Simulation summary

CaMgZn2Al2 [P-3m1], Ga substituting for Zn, 1 in 12 by r²SCAN+SOC => substitution energy E_sub -0.2 eV
gamma-manganese tetraphosphide, tin-on-phosphorus substitution (Sn_P) (site 8 of 8), sublattice concentration 1/32 by r²SCAN+rVV10 => substitution energy E_sub 2.4 eV
Al9 Cu2 Pt4 [P-1], lithium-on-copper substitution (Li_Cu), sublattice concentration 1/4 by HSE => substitution energy E_sub 0.6 eV
Mo3 Nb1 S1 Se7 [P3m1], chlorine-on-sulfur substitution (Cl_S), sublattice concentration 1/4 by r²SCAN+rVV10+SOC (remark: doubtful: it includes the strain energy of another functional's geometry) => substitution energy E_sub 0.7 eV
Au2 Cu1 Pd5 [Pbam], lithium-on-palladium substitution (Li_Pd) (site 3 of 3), sublattice concentration 1/20 by SevenNet-0 (machine-learned potential) => substitution energy E_sub -1.2 eV
fct CoPt, lead-on-cobalt substitution (Pb_Co), sublattice concentration 1/16 by HSE (remark: doubtful: it includes the strain energy of another functional's geometry) => substitution energy E_sub 0.1 eV
C5 Mo1 Ta2 Zr2 [C2/m], nitrogen-on-carbon substitution (N_C) (next to 6 Ta), sublattice concentration 1/15 by HSE => substitution energy E_sub -0.9 eV
Hg1 S1 Se2 Zn2 [Pm], aluminum-on-zinc substitution (Al_Zn) (site 2 of 4), sublattice concentration 1/8 by TPSS (remark: doubtful: it includes the strain energy of another functional's geometry) => substitution energy E_sub 0.2 eV